Q: What does r2SCAN give for the O atom (of those within 4 Å) whose 1s level changes most at an O vacancy (charge 0) in amorphous In-Ga-Zn-O (In:Ga:Zn = 1:4:1) (remark: such values missed their lab check; a learned potential made the glass; some sites may ionize in a larger cell; some sites include a lasting rearrangement of the glass)?
A: The size of the quadrupole coupling C_Q of ¹⁷O (mean over 32 sites) is 4.46 MHz, the size of the quadrupole coupling C_Q of ¹⁷O (lowest of 32 sites) is 0.92 MHz, the size of the quadrupole coupling C_Q of ¹⁷O (highest of 32 sites) is 7.12 MHz, the scatter (1σ) of the size of the quadrupole coupling C_Q of ¹⁷O (over 32 sites) is 1.44 MHz, the size of the quadrupole coupling C_Q of ¹⁷O (mean over the 8 sites where it's bonded to 3 Ga) is 5.04 MHz and the size of the quadrupole coupling C_Q of ¹⁷O (mean over the 8 sites where it's bonded to 1 In and 2 Ga) is 5.04 MHz.

Task: estimate the HISS result for an O vacancy with added 2 H near the interface of SiO2 on relaxed Si0.25Ge0.75(001) (0.0 Å deep in a-SiO2, measured from interface 1) (remark: one site in one model; a metastable level in HSE06; the passivant doesn't stay bonded at the defect; the same calculation in HSE06 missed its lab check).
Answer: transition level above valence band of Si0.25Ge0.75 (+2/+1) 0.08 eV

Task: estimate the optB86b-vdW on r2SCAN geometries result for Pd in solid solution in IrSi (Pnma) (chemical potentials bounded by the elemental phases or spontaneous vacancy formation, competing compounds not considered) (remark: the same calculation in r2SCAN missed its lab check; this route is in doubt).
Answer: equilibrium activation energy of diffusion by Ir vacancies, from its most stable site (Ir-rich) 4.54 eV, equilibrium activation energy of diffusion by Si vacancies, from its most stable site (Ir-rich) 4.23 eV, equilibrium activation energy of diffusion by Ir vacancies, from its most stable site (Si-rich) 3.24 eV and equilibrium activation energy of diffusion by Si vacancies, from its most stable site (Si-rich) 8.12 eV

Task: estimate the r2SCAN result for N at a vacancy of Cu near Cu on Al's site in CuAl (C2/m) (replacing one 4i Al atom whose nearest neighbor is Cu at 2.50 Å, cell with β = 125°) (remark: not checked against measurements).
Answer: formation energy relative to that of interstitial N next to a vacancy of Al, vacancy on the 4i Al site whose nearest neighbor is Cu at 2.50 Å -1.04 eV

Task: estimate the LAK on r2SCAN geometries result for an O atom (bonded to 3 In and 1 Ga at 2.09 to 2.51 Å) in indium gallium oxide (amorphous, 1 In per 1 Ga) (undefected host, quenched structure no. 8) (remark: such values missed their lab check; a learned potential made the glass).
Answer: quadrupole coupling C_Q of ¹⁷O -3.34 MHz

Task: estimate the RPBE at r2SCAN's lattice result for the complex formed by a Nb substitutional on Zr and a Si substitutional on Zr in m-ZrO2 (charge +1, C1 symmetry, local vibrational mode: the highest of 2, mainly a stretch of O-Si) (remark: its lab check passed, but had no case like this).
Answer: harmonic wavenumber 919 cm-1

Q: What does r2SCAN give for rhombohedral InGaZnO4 (R3m) with Y substituting for 11.1% of the In (1.4×10²¹ dopants per cm³) (crystalline, Ga and Zn in distinct layers, ordered neutral dopants, lattice constants fixed at pristine r2SCAN values, SOC neglected) (remark: not checked against measurements)?
A: The band velocity relative to the undoped band's (corrected for the array's band folding, conduction band, at the level that one electron per dopant would reach) is 1, the spectral weight kept by the unfolded band (conduction band, at the level that one electron per dopant would reach) is 96 %, the share of the band on Y (conduction band, at the level that one electron per dopant would reach) is 0.7 % and the share of the band on the replaced atom before doping (conduction band, at the level that one electron per dopant would reach) is 3.0 %.

Task: estimate the r2SCAN+rVV10 result for rutile TiO2 with 1 Ti replaced by Mg and 2 by Sb in a supercell of 16 formula units (lowest-energy config. found, stress = 0, SG Cm) (remark: not checked against measurements; the rutile cell can't hold a distortion that may lower it; its symmetry isn't settled).
Answer: largest displacement of O from its ideal site 0.08 Å